Crystal & System & Functional & Remark & ¹¹⁵In hyperfine tensor average (A$_{xx}$ + A$_{yy}$ + A$_{zz}$)/3 [MHz] & ¹¹⁵In hyperfine interaction along the principal axis of weakest coupling [MHz] & ¹¹⁵In A-tensor principal value (middle by absolute value) [MHz] & ¹¹⁵In hyperfine coupling tensor principal component (largest in magnitude) [MHz] \\
\hline
a-InGaZnO$_4$ cooled at a rate of 3 × 10¹² K/s & In atom (neighbours O at 2.05, 2.11, 2.17, 2.18 and 2.25 Å; nearest metal Zn at 3.09 Å; 4.02 Å from the defect) at interstitial H (charge 0; as H on metal; nearest metals In at 2.0 Å, Ga at 2.1 Å, Ga at 2.7 Å, Ga at 2.7 Å and In at 2.8 Å) & LAK on r2SCAN geometries & a learned potential made the glass; the structure isn't a minimum in HSE06; the isotropic part lacks core polarization; this form is never the stable one in HSE06 & -25.0 & -24.0 & -25.5 & -25.6 \\